We ran r²SCAN+rVV10 on the reaction Br* + H* → HBr(g) (recombinative desorption) at the two atoms of one dimer (Si-Br and Si-H) on otherwise H-covered Si(001)-2×1 (2.36 nm² cell) (remark: not checked against measurements) and found that its reaction energy (to the separated products) is 3.15 eV, its reaction energy (to the adsorbed products, before desorption) is 2.79 eV and its desorption energy of the gaseous product is 0.36 eV. When the dissociation of adsorbed N2H4 into adsorbed NH2NH and H on Ru(0001) with 1.9 preadsorbed Cp ligands per nm² (periodic surface cell of 1.59 square nanometres) is calculated with optB88-vdW//rev-vdW-DF2 (remark: the same calculation in rev-vdW-DF2 missed its lab check on clean surfaces' barriers), the activation barrier from the adsorbed reactant is 0.85 eV and the reverse activation barrier from the separately adsorbed products is 1.63 eV.